Computed values

Crystal	Symmetry	Functional	Result	measured
Cl₅LiMgRb₂	P4/mmm, No. 123	r2SCAN+rVV10	ρ 2.67 g/cm^3; formation energy with respect to competing phases 53 meV atom⁻¹; cohesive energy (E_coh) 3.51 eV/atom	-
Na₂Se	Cmce, No. 64	r2SCAN+rVV10	ρ 2.83 g/cm^3; formation energy with respect to competing phases 69 meV atom⁻¹; cohesive energy (E_coh) 2.84 eV/atom	Na2Se (C1, Fm-3m): density 2.625 g/cm³; Na2Se (Fm-3m): cohesive energy 2.72 eV per atom (heats of formation)
Hf4C3Br2	R-3m	r2SCAN+rVV10	ρ 10.38 g/cm^3; formation energy with respect to competing phases 12 meV atom⁻¹; cohesive energy (E_coh) 7.13 eV/atom; N(EF) 0.15 per eV per atom	-
rocksaline MgN₂W	-	DFT (r2SCAN)	ρ 10.13 g/cm^3; formation energy with respect to competing phases -198 meV atom⁻¹; cohesive energy (E_coh) 5.89 eV/atom	-